First-principles data

Within r²SCAN, tetragonal (P42/nmc) Hf0.5Zr0.5O2 with Ge on 6.25% of the cation sites (clamped to the polar phase's (001) plane at -1% biaxial strain, in its own lowest orientation, one quasi-random Hf15Zr15Ge2O64 cell) (remark: not checked against measurements; the tetragonal cell has distorted in this method) is found to have a calculated energy band gap (counting any defect levels) of 4.85 eV.
Within PBEsol ΔSCF on r2SCAN+rVV10 geometries, a Si atom (in a molecule with no bond to the surface; bonded to 2 H and 2 N) of intact adsorbed SiH2(NEt2)2 on CH3-terminated amorphous SiO2 (4.1 Si-CH3 nm⁻²) (adsorbed at an areal density of 0.69/nm²) (remark: its lab check passed, but had no case like this; one small patch, and a learned potential made the glass) is found to have a Si 2p3/2 core ionization energy (relative to the vacuum level of the surface with no adsorbate, calibrated using one experimental peak) of 105.24 eV and an EB(Si 2p3/2) − EB(substrate Si 2p3/2) of -2.59 eV.
Within r²SCAN, bcc Mo(110) with one adsorbed Si atom per cell (112 Å² surface cell) (remark: not checked against measurements) is found to have a k∥-conserving fraction of electron reflection of 0.74 and a share of reflected electrons that change band of 0.22.
Within r²SCAN, GB diffusion of Se in the Σ5 (310)[001] symmetric tilt GB of fcc Ag (remark: this method missed its lab check; may depend on the cell's width) is found to have an activation energy for diffusion along [001] (including any defect formation energy) of 0.59 eV, an activation energy difference relative to bulk diffusion, along the easiest direction of -0.62 eV and a ΔQ + E_seg for the direction of lowest activation energy, with ΔQ = Qgb − Q_bulk of -1.13 eV.
the Si–Si oxidation reaction between the HO2⁻ anion and the SiH2(OH)–SiH2SiH3 molecular cluster model of silicon in water (extra explicit H2O: 3, etchant: 1 mol/L, reaction type: multistep oxidation) was studied in ωB97M-V/SMD//B3LYP-D4 (remark: this method missed its lab check), where its relative Gibbs energy of the pre-reactive complex (25 °C, separated reactants as zero) equals -7.3 kJ mol⁻¹, its ΔG_TS1 relative to the sum of the isolated reactants (Si–O bond making, T = 25 °C) equals 16.5 kJ mol⁻¹, its ΔG(INT) vs. separated reactants (adduct, 25 °C) equals -5.8 kJ mol⁻¹, its Gibbs free energy of TS2 (Si–O formation, Si–Si and O–O cleavage, H transfer) relative to the separated reactants at 25 °C equals 14.0 kJ mol⁻¹ and its G(product complex) − G(separated reactants) at 25 °C equals -536.3 kJ mol⁻¹.
An O atom (bonded to Ru, and to Hf of the surface; one of 2 alike) of intact adsorbed RuO4 on hydroxylated monoclinic HfO2(-111), with 2.3 terminal OH and 2.3 bridging OH per nm² (coverage 0.76 per nm²) was studied in HSE06 ΔSCF on r2SCAN+rVV10 geometries (remark: its lab check passed, but had no case like this; less sure, as electrons probably drifted into a level that the hole pulls down), where its O 1s core ionization energy (relative to the vacuum level of the surface with no adsorbate, calibrated using one experimental peak) equals 535.74 eV and its EB(O 1s) − EB(substrate O 1s) equals 0.55 eV.
F_O in amorphous In-Zn oxide (In:Zn = 1:3) (O site originally coordinated by three Zn (1.93, 2.02, 2.03 Å) and one In (2.11 Å), EF at the CBM, referenced to ½F2 and ½O2) was studied in DD-PBE0 (remark: a learned potential made the glass; not checked against measurements; one site in one model), where its ΔEf (charge +1) equals -0.41 eV and its ΔEf (charge -1) equals 0.56 eV.
Within RPBE, C at the coincidence interface of Rh(111) with β-Si3N4(0001) (one solute atom per 1.56 nm², matched at 25:3 surface cells, rotated by 30°, Si3N4 strained by 2% and 2%) (remark: not checked against measurements; an idealized interface, with no sites tried inside the Si3N4) is found to have a segregation energy from interstitial solution in bulk rhodium to the energetically most favourable site (negative if bound) of -0.86 eV.